Simulation summary

We ran r²SCAN on P substituting for Se in a sheet of NbSSe (8.33% P) and found that its mean distance from the doped site to its 3 nearest neighbours is 2.455 Å. We ran PBE on P substituting for O in Li2NbBiO6 (space group R-3) (8.33% P) and found that its mean distance from the doped site to its 3 nearest neighbours is 1.993 Å and its change in volume per atom is 20.36 %. We ran PBEsol on antimony replacing selenium in Au₃RbSe₂ (space group P3̄m1) (16.7% Sb doping) and found that its mean distance from the doped site to its 3 nearest neighbours is 2.623 Å. We ran PBEsol on chlorine replacing tellurium in PdTe₂ (palladium ditelluride) (space group P3̄m1) ((0001)-oriented, in-plane biaxial strain of +0.8%, 1 of 18 sites doped) (remark: doubtful) and found that its mean distance from the doped site to its 3 nearest neighbours is 2.683 Å. We ran r²SCAN on phosphorus replacing oxygen (next to 3 Ni) in Zn₂Ni₃O₈ (space group P6₃mc) (1/16 substitution) (remark: doubtful) and found that its mean distance from the doped site to its 3 nearest neighbours is 1.621 Å. When silicon replacing arsenic in proustite silver orthothioarsenite (16.7% Si doping) is calculated with r²SCAN, the mean distance from the doped site to its 3 nearest neighbours is 2.131 Å and the change in volume per atom is 0.536 %. When germanium replacing arsenic (site 2 of 3) in a sheet of Si₂AsP (11.1% Ge doping) is calculated with PBE (remark: doubtful: the k-mesh, or the interpolation on it, may be too coarse), the mean distance from the doped site to its 3 nearest neighbours is 2.519 Å. When Ag substituting for Na in RbNaH2O2 (space group Pm) (1 in 6) is calculated with PBEsol, the mean distance from the doped site to its 3 nearest neighbours is 2.158 Å and the change in volume per atom is -5.211 %.